DFT results

formula  space group  functional  remark  result
trigonal Sc2C(0001)/W(110) (Im-3m) junction, coincidence cell 3  -  r2SCAN+rVV10  -  ideal work of separation (W_sep) 3.60 J/m2; shortest distance across the interface 2.83 angstrom; contact potential difference V_CPD -0.838 eV
film of cubic Pr2O3(100) on orthorhombic La2TiO5(010)  -  r2SCAN+rVV10 with HSE06 band edges  4f levels left out  VBM of Pr2O3 relative to La2TiO5 -0.0486 eV; CBM of Pr2O3 relative to La2TiO5 -0.0990 eV
cubic Cs2TeBr6(100)/cubic SrTiO3(100) junction  -  r2SCAN+rVV10  -  ideal work of separation (W_sep) 0.211 J/m2; shortest distance across the interface 3.27 angstrom; dipole potential step across the interface 0.464 eV
orthorhombic AlGaN2(110) [wurtzite (10-10)]/orthorhombic Sr3As4(010) junction  -  r2SCAN+rVV10  -  ideal work of separation (W_sep) 1.23 J/m2; shortest distance across the interface 2.52 angstrom; dipole potential step across the interface 1.36 eV
cubic Al(111)/rhombohedral Sb2TeSe2(0001) junction  -  r2SCAN+rVV10  -  shortest distance across the interface 2.93 angstrom
monoclinic XeF4(10-2)/cubic MgAl2O4(110) junction  -  r2SCAN+rVV10  -  ideal work of separation (W_sep) 2.22 J/m2; shortest distance across the interface 1.72 angstrom; dipole potential step across the interface 1.55 eV
AlGeTe3  P-31m  r2SCAN+rVV10  -  net spin moment 0.00 μ_B/atom
cubic LaMg2(100)/orthorhombic SiS2(010) junction  -  r2SCAN+rVV10  -  shortest distance across the interface 2.50 angstrom; dipole potential step across the interface -0.171 eV